Calculated properties

At the vdW-DF3-opt2 level, Tl₅O₂ in R3m shows a formation energy of -0.53 eV/atom.
According to DFT (PBEsol), SrPd₂As₂ in I4/mmm (wavelength: 633, thickness: 10) has a difference in %R between polarizations (λ = 633 nm) of 34 points, a spectrally averaged (400–700 nm) volume-normalised absorption of a small nanosphere in water of 22.4 μm² per μm³, a spectrally averaged (700–1350 nm) volume-normalised absorption of a small nanosphere in water of 8.6 μm² per μm³ and an imaginary part of the interband dielectric function averaged over 800–2500 nm of 15.1.